Calculated properties

Calculations on Sn<sub>5</sub>Ge<sub>7</sub> in Cm, No. 8 with GGA-PBE (remark: doubtful: it includes the strain energy of another functional's geometry) yield a ΔE<sub>f</sub> of 0.1 eV per atom. Calculations on FePtNi2 in Pmma with r²SCAN+rVV10 (remark: doubtful: it includes the strain energy of another functional's geometry) yield a ΔE<sub>f</sub> of -0.2 eV per atom. With DFT-LDA, we obtain for TiSi<sub>2</sub>C<sub>3</sub> in P3m1, No. 156 (remark: doubtful: it includes the strain energy of another functional's geometry) a ΔE<sub>f</sub> of 0.3 eV per atom. Calculations on MgCuSbBr in P4/mmm with DFT-LDA yield a ΔE<sub>f</sub> of -0.3 eV per atom.